{"formula": "Nb4ZnSi(101) surface", "sg": "P4/mcc", "case": "7.8 Å film", "xc": "HSE12", "E_vac − EF [eV]": 4.03}
{"formula": "V5WRu4(101) surface", "sg": "P4/mmm", "case": "11.7 Å film", "xc": "GGA-PBEsol", "E_vac − EF [eV]": 4.17}
{"formula": "Pt2Ag", "case": "(11-20) film, about 12 Å thick ({110} on the underlying cubic axes), with Au for the outermost Ag", "xc": "HSE06 hybrid DFT", "E_vac − EF [eV]": 5.21}
{"formula": "Y2CoZn(110) surface", "sg": "Fm-3m", "case": "12.0 Å film", "xc": "r²SCAN+rVV10", "E_vac − EF [eV]": 3.42}
{"formula": "TiTa4W5(110) surface", "sg": "P4/mmm", "case": "9.0 Å film", "xc": "HSE06 hybrid DFT", "E_vac − EF [eV]": 4.96}
{"formula": "Sc2IrPt", "sg": "P4/mmm", "case": "(110) surface, 4.5 Å film", "xc": "N12", "E_vac − EF [eV]": 3.37}
{"formula": "Al2S3", "case": "Zn substituting for Al (6-fold site) in a sheet, 1 in 8", "xc": "HISS", "remark": "doubtful", "E_vac − EF [eV]": 7.32}
{"formula": "LaNi3Zn2", "case": "(110) slab, about 12 Å thick (on the ordered crystal's own axes), with Pt for the outermost Ni", "xc": "HSE12", "E_vac − EF [eV]": 3.82}
{"formula": "Pd3Te2(110) surface", "sg": "Cmcm", "case": "3.7 Å film", "xc": "HSE06 hybrid DFT", "E_vac − EF [eV]": 4.78}
{"formula": "BaMg2Ag2Ga2(11-20) surface", "sg": "R-3m", "case": "11.3 Å film", "xc": "GGA-PBEsol", "E_vac − EF [eV]": 3.71}
{"formula": "Sc2RhZn(110) surface", "sg": "P4/mmm", "case": "6.8 Å film", "xc": "GGA-PBEsol", "E_vac − EF [eV]": 3.77}
{"formula": "ScSbSe", "case": "(110) slab, about 11 Å thick (on the ordered crystal's own axes), with In for the outermost Sc", "xc": "GGA-PBEsol", "E_vac − EF [eV]": 3.82}
{"formula": "Bi2AsS", "sg": "R-3m", "case": "(11-20) surface, 8.0 Å film", "xc": "r²SCAN+SOC", "E_vac − EF [eV]": 4.18}
{"formula": "CrAl3", "sg": "P63/mmc", "case": "(0001) surface, 4.5 Å film", "xc": "WC", "E_vac − EF [eV]": 4.20}
{"formula": "NbCr2Se6", "case": "neutral vacancy on the Se sublattice (V_Se) (next to 1 Cr and 2 Nb) in a sheet, 27-atom cell", "xc": "HSE06 hybrid DFT", "remark": "doubtful: this k-mesh is coarse for a metal", "E_vac − EF [eV]": 5.66}
{"formula": "Ba2Pt6GaAs", "sg": "R-3m", "case": "(11-20) surface, 13.4 Å film", "xc": "BEEF-vdW", "E_vac − EF [eV]": 4.48}
{"formula": "ordered Hf0.5Ti0.5Pd2Al(11-20) surface", "sg": "P-6m2", "case": "10.6 Å film", "xc": "r²SCAN+D3(BJ)", "E_vac − EF [eV]": 4.49}
{"formula": "YAg2Al(110) surface", "sg": "Fm-3m", "case": "11.9 Å film", "xc": "r2SCAN meta-GGA", "E_vac − EF [eV]": 3.61}
{"formula": "Rh2PdZn3(101) surface", "sg": "P4/mmm", "case": "11.3 Å film", "xc": "SOGGA", "E_vac − EF [eV]": 4.30}
{"formula": "WNi2", "case": "(110) film, about 11 Å thick ({111} on the underlying cubic axes), with Pd for the outermost Ni", "xc": "AM05", "E_vac − EF [eV]": 5.15}
{"formula": "Hf4GaAsN2(11-20) surface", "sg": "P-6m2", "case": "8.2 Å film", "xc": "r2SCAN meta-GGA", "E_vac − EF [eV]": 3.47}
{"formula": "CrAl(110) surface", "sg": "P4/nmm", "case": "12.6 Å film", "xc": "DFT-LDA", "E_vac − EF [eV]": 4.65}
{"formula": "HfPtCuIn(110) surface", "sg": "F-43m", "case": "4.6 Å film", "xc": "HSEsol+SOC", "E_vac − EF [eV]": 4.36}
{"formula": "Ni6Cu5Al(001) surface", "sg": "Immm", "case": "5.3 Å film", "xc": "r²SCAN+rVV10", "E_vac − EF [eV]": 4.94}
{"formula": "HfCoGe(001) surface", "sg": "Pnma", "case": "14.2 Å film", "xc": "r2SCAN meta-GGA", "E_vac − EF [eV]": 3.73}
{"formula": "ZrBi(001) surface", "sg": "P4/nmm", "case": "12.5 Å film", "xc": "r2SCAN meta-GGA", "E_vac − EF [eV]": 4.42}
{"formula": "In3Te(001) surface", "sg": "Pnma", "case": "16.1 Å film", "xc": "DFT-LDA", "E_vac − EF [eV]": 4.16}
{"formula": "SrMg5Pd2", "sg": "Immm", "case": "(010) surface, 4.1 Å film", "xc": "r2SCAN meta-GGA", "E_vac − EF [eV]": 3.09}
{"formula": "BaSnCuSe3", "sg": "P21/m", "case": "(001) surface, 8.6 Å film", "xc": "HSE06 hybrid DFT", "remark": "doubtful: this k-mesh is coarse for a metal", "E_vac − EF [eV]": 4.98}
{"formula": "TaW6", "case": "(10-10) slab, about 10 Å thick ({541} on the underlying cubic axes), with Mo for the outermost W", "xc": "HISS", "E_vac − EF [eV]": 4.59}
{"formula": "Mg2PdSn2(001) surface", "sg": "I41/amd", "case": "14.7 Å film", "xc": "vdW-DF2", "E_vac − EF [eV]": 3.74}
{"formula": "Sc3Zr", "sg": "P63/mmc", "case": "(0001) surface, 5.1 Å film", "xc": "r2SCAN meta-GGA", "E_vac − EF [eV]": 3.74}